According to r2SCAN + Landauer transport, Ag at the Σ3 (112) coherent twin (symmetric tilt about [1-10]) in bcc Mo (substituting for Mo, 8.22 solute atoms per nm²) (remark: this method missed its lab check on pure metals' clean boundaries; the solute changed the boundary's structure; may not be converged) has an added area-specific resistance vs. the undoped boundary of 0.399 fΩ m², a specific resistance of 1.06 fΩ m², an average electron reflection coefficient of 55.9 % and a specific Landauer conductance (per unit area) of 0.5279 ×10¹⁵ S/m². At the r2SCAN + Landauer transport level, O at the Σ17 (410)[001] symmetric tilt grain boundary in fcc Cu (interstitial, 3.79 solute atoms per nm²) (remark: this method missed its lab check on pure metals' clean boundaries; may not be converged) shows an added area-specific resistance vs. the undoped boundary of 0.537 fΩ m², a specific resistance of 0.666 fΩ m², an average electron reflection coefficient of 43.1 % and a specific Landauer conductance (per unit area) of 0.6467 ×10¹⁵ S/m². According to r2SCAN + Landauer transport, an O atom in an interstitial site of the asymmetric 22° (10 -9 -1 7)/(5 -11 6 7) GB in hcp Ru (site ranked 2 of 136 from the most stable by a learned potential, 0.84 solute atoms per nm²) (remark: this method missed its lab check on pure metals' clean boundaries) has an added area-specific resistance vs. the undoped boundary of 0.028 fΩ m², a specific resistance of 0.690 fΩ m², a mean electron reflectivity seen from the (10 -9 -1 7) grain of 51.8 %, a mean electron reflectivity seen from the (5 -11 6 7) grain of 52.9 % and a specific Landauer conductance (per unit area) of 0.7578 ×10¹⁵ S/m².